Calculated properties

compound; space group; system; theory; remark; formation enthalpy [eV per atom]
Al2F3; No. 12; -; MS2; doubtful: it includes the strain energy of another functional's geometry; -2.38
NbPd; No. 129; -; rev-vdW-DF2; -; -0.27
VWAs2; No. 26; -; PBEsol; -; -0.31
W2P3; C2/m; -; PBEsol; -; -0.46
CuPt2NiAl4; No. 65; -; LDA; doubtful: it includes the strain energy of another functional's geometry; -0.71
Pd2C; No. 140; -; mBEEF; doubtful; 0.86
Sr2AgAuBi2; No. 115; -; LDA; doubtful: it includes the strain energy of another functional's geometry; -0.65
BAl3Sb2As2; Cmm2; -; PBEsol; -; -0.01
MnPd9Au2; No. 123; -; LDA; -; -0.06
Cu2Al2GeO6; No. 12; -; SevenNet-l3i5 (machine-learned potential); -; -1.89
LaSn2BiO6; No. 148; -; r2SCAN; -; -1.74
TaNbNi; No. 69; -; SevenNet-l3i5 (machine-learned potential); -; -0.23
YLuAu2In4; No. 38; -; r2SCAN; -; -0.58
TiTaRh5Pt; Pmm2; -; r2SCAN; -; -0.73
Pd6PbSb; No. 123; -; r2SCAN; -; -0.34
Ti3In; No. 139; -; MS-PBEl; doubtful: it includes the strain energy of another functional's geometry; -0.19
SnMoS3Se; C2/m; -; SG4; doubtful: it includes the strain energy of another functional's geometry; -0.33
NbS2H; No. 160; -; rVV10; -; -0.94
Hf3Sn; No. 223; -; r²SCAN+SOC; -; -0.24
Zr2AlO; No. 194; -; PBEsol; -; -1.50
Ga3AlBN5; No. 160; -; PBEsol; -; -0.68
Al2VCr2N5; No. 160; -; PBEsol; doubtful; -0.98
CHN; I4mm; -; r²SCAN+D4; doubtful: it includes the strain energy of another functional's geometry; 0.28
In3Ga5As8; R3m; R3m order with 25% unlike pairs; r2SCAN; -; -0.40
BaPdO3; No. 186; -; PBEsol; -; -1.60
Ni3Bi; No. 139; -; RPA@r²SCAN; -; 0.15
C6H9GaF3NO; No. 14; -; vdW-DF-C09; -; -0.68
LaIr2In2; No. 139; -; rev-vdW-DF2; -; -0.18
Cs2CuF4; I4/mmm; -; vdW-DF; -; -2.60
PbTiGeO5; No. 15; -; MS2; doubtful: it includes the strain energy of another functional's geometry; -2.20
MnOs6Ga; No. 187; -; PBEsol; -; 0.17
SrMnRhAs2; No. 22; -; MACE-MPA-0 (machine-learned potential); -; -0.70